| Crystal | Space group | Theory | ΔHf [eV atom⁻¹] | measured |
|---|---|---|---|---|
| monoclinic Hf₁₀AuC₈S₃ | C2/m | DFT (r2SCAN) | -1.16 | - |
| orthorhombic niobium oxide Nb₂O₅ | Pbam | rev-vdW-DF2 | -2.77 | Nb2O5 (phase not stated): formation enthalpy = -1900.8 kJ/mol (298 K) |
| Li2HgCl4 | Fd-3m | DFT (r2SCAN) | -1.50 | - |
| monoclinic lithium cadmium aluminum telluride Li₂CdAl₄Te₈ | C2 | r²SCAN+rVV10 | -0.68 | - |